Computed values

Task: estimate the r2SCAN+rVV10 result for N adsorbed on clean Mo(100), coverage 10.1 nm⁻² (0.79 nm² cell) (remark: a rebuilt layer, which a real surface needn't reach; from a provisional projection; r2SCAN+rVV10's magnetism here may be an artefact).
Answer: ICOHP(N-Mo), mean for added N bonded to 5 Mo -3.31 eV and ⟨ICOBI⟩(N–Mo), added N, CN_Mo = 5 0.50